First-principles data

Calculations on orthorhombic ZnHg3Se2Te2 (Pmm2, no. 25) with PET-OMat-S (machine-learned potential) yield a bulk modulus B of 39 GPa.
Calculations on monoclinic Ca2N2S (C2/c, no. 15) with SevenNet-l3i5 (machine-learned potential) yield a bulk modulus B of 62 GPa.